{"compound": "monoclinic Sc2SnTe4", "space_group": "C2/m", "method": "r2SCAN meta-GGA", "λ (r2SCAN, electron doping of 0.1 e/atom)": 0.29, "Allen-Dynes logarithmic average frequency ωln for n-type doping of 0.1 carriers per atom, calculated with r2SCAN [meV]": 10.3, "r2SCAN-based critical temperature for superconductivity in anisotropic theory under n-type doping of 0.1 electrons per atom [K]": 0.0, "Tc at 0.1 e/atom electron doping (r2SCAN) [K]": 0.0}
{"compound": "TbAlH6", "space_group": "R-3m", "method": "r2SCAN meta-GGA", "λ (r2SCAN, electron doping of 0.1 e/atom)": 1.08, "Allen-Dynes logarithmic average frequency ωln for n-type doping of 0.1 carriers per atom, calculated with r2SCAN [meV]": 22.2, "r2SCAN-based critical temperature for superconductivity in anisotropic theory under n-type doping of 0.1 electrons per atom [K]": 24.5, "Tc at 0.1 e/atom electron doping (r2SCAN) [K]": 18.8}
{"compound": "B1 table salt", "method": "r2SCAN meta-GGA", "λ (r2SCAN, electron doping of 0.1 e/atom)": 0.71, "Allen-Dynes logarithmic average frequency ωln for n-type doping of 0.1 carriers per atom, calculated with r2SCAN [meV]": 10.8, "r2SCAN-based critical temperature for superconductivity in anisotropic theory under n-type doping of 0.1 electrons per atom [K]": 4.2, "Tc at 0.1 e/atom electron doping (r2SCAN) [K]": 4.4}
{"compound": "2H β-gallium(II) selenide", "method": "r2SCAN meta-GGA", "λ (r2SCAN, electron doping of 0.1 e/atom)": 1.47, "Allen-Dynes logarithmic average frequency ωln for n-type doping of 0.1 carriers per atom, calculated with r2SCAN [meV]": 7.7, "r2SCAN-based critical temperature for superconductivity in anisotropic theory under n-type doping of 0.1 electrons per atom [K]": 11.0, "Tc at 0.1 e/atom electron doping (r2SCAN) [K]": 10.8}
{"compound": "orthorhombic LaBiTe", "space_group": "Pnma", "method": "r2SCAN meta-GGA", "λ (r2SCAN, electron doping of 0.1 e/atom)": 0.67, "Allen-Dynes logarithmic average frequency ωln for n-type doping of 0.1 carriers per atom, calculated with r2SCAN [meV]": 7.8, "r2SCAN-based critical temperature for superconductivity in anisotropic theory under n-type doping of 0.1 electrons per atom [K]": 2.9, "Tc at 0.1 e/atom electron doping (r2SCAN) [K]": 2.7}